DFT results

| Formula | System | Functional | Remark | Result |
|---|---|---|---|---|
| gas-phase reaction RuO4 + SiH(OSiH3)3 → RuH(O)3(OSi(OSiH3)3) | second reactant: a molecular model of a hydride; surface modeled: silica | transition-state theory with Eckart tunneling on PW6B95-D3(BJ)//ωB97X-D3(BJ) | not checked against measurements | log10(k∞/cm³ molecule⁻¹ s⁻¹) at 100 °C -32.2; log10(k∞/cm³ molecule⁻¹ s⁻¹) at 200 °C -28.5; log10(k∞/cm³ molecule⁻¹ s⁻¹) at 300 °C -26.1; log10(k∞/cm³ molecule⁻¹ s⁻¹) at 400 °C -24.4 |
| gaseous Hf(SH)4 | name: tetrakis(sulfanyl)hafnium | ωB97M-V without VV10//ωB97X-D3(BJ) | not checked against measurements | static electronic polarizability (αxx + αyy + αzz)/3 19.1 Å3 |